DFT results

Crystal; Space group; Case; Functional; Remark; Result; expt.
WMo3S5Se3; Pm, no. 6; under uniaxial strain of +3% in the [010] direction; PBE+D3(BJ); -; volume 19 Å³/atom; -
V5Ge3; I4/mcm, no. 140; -; GGA-PBE; -; density of states within about 0.4 eV of the Fermi level 0.814 states/eV per atom; -
In3B4As7; Cm, no. 8; at 2 gigapascals; SCAN; -; calculated band gap 0.0 eV; -
CaCdZnSb2; P3m1, no. 156; under biaxial strain of +2% in the (0001) plane; GGA-PBEsol; -; strain normal to the (0001) plane -1.598 %; -
In3GaSe3S; P3m1, no. 156; under biaxial strain of +1.2% in the (0001) plane; PBE+D3(BJ); -; volume 28 Å³/atom; -
In2GaAsSb2; Imm2, no. 44; -; PET-OMat-S (machine-learned potential); -; "shear modulus (Hill average) 22.62 GPa; Young's modulus (Hill average) 57.58 GPa; Poisson's ratio (Hill average) 0.273; Vickers hardness (empirical estimate) 3.416 GPa; longitudinal speed of sound in a polycrystal 3.675 km/s; transverse speed of sound in a polycrystal 2.055 km/s"; -
Ba2CaIrO6; Fm-3m; +2.4% uniaxial strain along [001]; GGA-PBEsol; not the ground state; magnetic moment 0.2 μB/atom; -
fcc nickel; -; -; GGA-PBE; -; "density 8.959 g/cm³; mean distance to the nearest neighbour 2.487 Å; lattice constant a 3.517 Å; mean distance from the Ni site to its 12 nearest neighbours 2.487 Å"; density = 8.9 g/cm³ (cubic, 293 K), a = 3.52 Å (fcc, 298 K)